ScFeGe$_3$ (Pbcm) by r2SCAN → average volume of scandium atoms by Bader partitioning 11.3 Å^3, average volume of iron atoms by Bader partitioning 12.2 Å^3, average volume of germanium atoms by Bader partitioning 20.2 Å^3
VWC (P3m1) by r2SCAN → absorption cross section per unit volume of a small sphere in water from 400 to 700 nm 11 μm²/μm³, absorption cross section per unit volume of a small sphere in water from 700 to 1350 nm 4.6 μm²/μm³
Ca$_2$Ni$_3$RhP$_4$ (P$\bar{4}$m2) by r2SCAN → plasma frequency 3.47 eV, r.m.s. Fermi speed 3.56 ×10⁵ m/s, resistivity–mean free path product (ρλ) 17.0 ×10⁻¹⁶ Ω m², smallest principal plasma frequency 2.51 eV, Drude plasma energy (maximum over directions) 3.87 eV, resistivity–mean free path product along the best axis 13.6 ×10⁻¹⁶ Ω m²
CeCoPa$_2$O$_8$ (P2/m) by r²SCAN+U → computed minimum direct energy gap 1.71 eV, computed band gap including spin-orbit coupling 1.58 eV